DFT results

compound  space group  system  theory  remark  electron effective mass [m₀]  experiment
C7H6ClNO2  P-1, #2  at 3 GPa  DFT (r2SCAN)  doubtful  4.21  -
Ba4Al6O12Te  I-43m  on the lattice of Sr4Al6O12Te  DFT (r2SCAN)  -  0.38  -
rhombohedral MoS2  -  [11-20]–[0001] shear strain: +6.75%  rev-vdW-DF2  doubtful  0.64  MoS2 (P63/mmc): electron mass = 0.85 m_e (approximate, electron-doped surface layer, density of order 1e13 cm-2, ARPES)
wurtzite-kesterite Ag2ZnSiS4  -  at 3 GPa  hybrid DFT (HSE06)  -  0.23  -
GaCl3  P21/c, #14  at 8 GPa  HSE06+D3(BJ)  -  0.62  -
C7H6N2  P21, #4  at 1.5 GPa  HSE06+D3  -  2.61  -
Cs2Rb2HgSb2  R-3m, #166  -  DFT (r2SCAN)  -  0.29  -
CsRbK2Sr4Bi4  I4mm, #107  biaxially strained by -1.6% in the (001) plane  DFT (PBEsol)  -  0.16  -